Computed values

Formula	Space group	Functional	Remark	Formation energy [eV per atom]
MgTaO2	C2/m, No. 12	DFT (PBEsol)	doubtful: it relaxed to a cell whose proportions differ from the given one's by over 8%	-2.16